First-principles data

[ωB97M-V/SMD//B3LYP-D4] second intermediate state on the reaction path for Al–Sb bond rupture by HCl in water-solvated Al(OH)₂(H₂O)-SbH₂ (cluster model for AlSb), 3 further explicit waters, etchant at 1 mol/L, its parts already together, a path on which the metal first binds the new group; at this point: with the bond broken and a new group other than water on the metal: WBI(Al–Cl, new bond) = 0.64
[r2SCAN] an O vacancy with added H near the interface of Al2O3 on As-terminated In0.5Ga0.5As(001), 5.2 Å into the amorphous Al2O3 from interface 1, the upper As-terminated (001) face of In0.5Ga0.5As against Al2O3 (remark: one site in one model; shallow levels aren't counted): defect charge q stable over the whole In₀.₅Ga₀.₅As bandgap = 1 e
[RPBE ΔSCF on r²SCAN+rVV10 geometries] bare Pt(111), surface Pt atom (bonded to 9 Pt, and to Cl of the adsorbate; 0.1 Å above the adsorbate-free surface's top heavy atom) beside intact adsorbed MoO2Cl2, coverage 0.94 per nm² (remark: its lab check passed, but had no case like this; partly dissociated, with a bond stretched by over 18%): EB(Pt 4f7/2) (EF = 0, calibrated to one experimental line) = 71.22 eV, EB(Pt 4f7/2) − EB(substrate Pt 4f7/2) = 0.16 eV
[r²SCAN on HSE06 geometries] alpha-aluminium oxide, substitutional yttrium impurity at the aluminum site neighboring a substitutional chlorine impurity at the oxygen site, charge 0, spin 1/2, about C1 symmetry, nucleus: O with 3 Al at 1.79 to 1.90 Å and 1 Y at 2.09 Å, 2.09 Å from the atom with the most spin (remark: this charge is never the stable one): eQV_zz/h at the ¹⁷O nucleus = 3.20 MHz, net unpaired spin inside the atomic Voronoi polyhedron = 0.045 electrons
[HSE06] aluminium nitride, substitutional lithium impurity at the aluminum site, charge 0, spin 1, about Cs symmetry, nucleus: N with 3 Al at 1.89 to 1.91 Å and 1 Li at 2.20 Å, with the most spin, mean of 2 alike: isotropic part of the nitrogen-14 hyperfine tensor = 10.2 MHz, ¹⁴N dipolar HFCC A_dip (A∥ = A_iso + 2A_dip) = 17.1 MHz, quadrupolar coupling constant CQ for nitrogen-14 = 5.43 MHz, quadrupolar asymmetry parameter ηQ = 0.03, net unpaired spin inside the atomic Voronoi polyhedron = 0.736 electrons, s contribution to the site's PAW-sphere spin magnetisation = 0.017 electrons
[LAK on r²SCAN geometries] amorphous Ga2O3, O atom (bonded to 3 Ga; 3.97 Å from the defect) (the higher in coupling of 2 such) at an O vacancy holding one H (charge -1; as H on metal; the missing O was bonded to 3 Ga; nearest metals Ga at 1.7 Å, Ga at 1.9 Å, Ga at 2.1 Å, Ga at 3.1 Å and Ga at 3.3 Å) (remark: such values missed their lab check; a learned potential made the glass; metals trap two of the electrons; includes a lasting rearrangement of the glass): nuclear quadrupole coupling constant C_Q of ¹⁷O = 5.34 MHz
[r2SCAN] NiSi2 (Fm-3m), free-standing 1.24 nm thick (111) film, 12 atomic layers, both faces Si-terminated and cut 0.78 Å above the next Ni layer, with 8 N atoms/nm² adsorbed in an ordered layer on the top face (remark: not checked against measurements; the adsorbed layer is unstable against desorbing as molecules): energy of adsorption per nitrogen atom from 1/2 N₂, negative when bound, neglecting zero-point vibrations = 1.39 eV
[r2SCAN] indium zinc oxide (amorphous, 1 In per 3 Zn), Zn atom (bonded to 4 O; 3.92 Å from the defect) at an O vacancy with one H 3.2 Å away (charge -1; as H on metal; the missing O was bonded to 4 Zn; the metals nearest to the vacant site are Zn at 1.5 Å, Zn at 1.6 Å, Zn at 2.0 Å, Zn at 2.7 Å and Zn at 3.2 Å) (remark: such values missed their lab check; a learned potential made the glass; it may ionize in a larger cell; metals trap two of the electrons, and in HSE06 such forms are almost never as stable as charge +1): zinc-67 quadrupolar coupling C_Q = 19.1 MHz, ηQ = 0.35
[r²SCAN with half a core hole] amorphous multicomponent oxide with In, Ga and Zn cations in a mole ratio of 3:2:1, O atom (neighbours In at 2.06 Å (which has 6 O), In at 2.12 Å (5 O), In at 2.13 Å (6 O), In at 2.18 Å (6 O)), quenched sample no. 1, free of defects, convolved with a 1 eV broadening function, energies calibrated on the observed peak of ZnO (remark: not checked against measurements; a learned potential made the glass): O K-edge XANES peak height (absolute cross section, peak 1 of 3) = 0.57 Mb, absolute height of the 2nd of 3 peaks in the oxygen K-edge absorption spectrum = 1.16 Mb, O K-edge absorption cross section at the 3rd of 3 peaks = 1.19 Mb
[RPBE//rev-vdW-DF2] Si₂H₆* → SiH₃SiH₂* + H* step on Si-terminated t-MoSi₂(112) at a C₆H₆ precoverage of 1.8 nm⁻², A = 1.65 nm² (remark: DFT didn't follow the whole path; the reactant is unbound in this method, so this means little): activation energy from the adsorbed reactant = 0.53 eV
[HSE06-D3(BJ)//r²SCAN+rVV10 with a CCSD(T) cluster correction] β-Si₃N₄(0001) (NH₂: 6.0/nm², NH: 6.0/nm²), reaction N-GaEt2* + N2H4 → N-GaEt(NHNH2)* + C2H6 (co-reactant's ligand exchange; following N-H* + GaEt3 → N-GaEt2* + C2H6; the grafted Ga is bonded to one N and one NH2 of the surface), simulation cell of area 1.50 nm² (remark: not checked against measurements): reactant adsorption energy (negative if bound) = -0.55 eV, ΔE from infinitely separated reactants to infinitely separated products = -0.61 eV, pre-desorption reaction energy E_rxn (vs. separated reactants) = -0.89 eV, energy change on desorption of the product molecule (adsorbed → gas) = 0.28 eV
[HSE06 on r²SCAN geometries] indium zinc oxide (amorphous, 1 In per 2 Zn), In atom (bonded to 6 O; 2.87 Å from the defect) at interstitial H (charge -1; as H on metal; nearest metals In at 1.8 Å, Zn at 1.9 Å, Zn at 2.1 Å, In at 2.9 Å and In at 2.9 Å) (remark: such values missed their lab check, which had only other elements; a learned potential made the glass; usually not the lowest form at this charge; the sign means little, as η is near 1): QCC C_Q for In-115 = 106 MHz